PBE0@PBE run on MgSn3O4 [I4mm], sheet, 1 layer (remark: doubtful) finished: ionization energy = 6.35 eV
r2SCAN+D3(BJ) run on (100)-oriented alpha-CdSO4 surface [Pmn21], 13.0 Å thin film finished: ionization energy = 7.92 eV
DFT (LDA) run on W2Se3S, ultrathin sheet (remark: doubtful) finished: ionization energy = 5.34 eV
r2SCAN+D3(BJ) run on orthorhombic tridymite (SiO2) [C2221], (110) surface, 13.1 Å thin film finished: ionization energy = 7.24 eV; vs expt.: SiO2 (amorphous): ionisation energy 9.4 eV
PBE+D3(BJ) run on SnSSe [P3m1], ultrathin sheet, thickness of 3 layers (remark: doubtful) finished: ionization energy = 5.90 eV
DFT (PBE) run on (11-20)-oriented In4AlAs5 surface [R3m], 6.5 Å thin film finished: ionization energy = 5.01 eV
HSE06@PBE run on (11-20)-oriented InGaN2 surface [R3m], 5.1 Å thin film finished: ionization energy = 5.96 eV
PBE+D4 run on (11-20)-oriented GaAlNP surface [P3m1], 7.0 Å thin film finished: ionization energy = 5.42 eV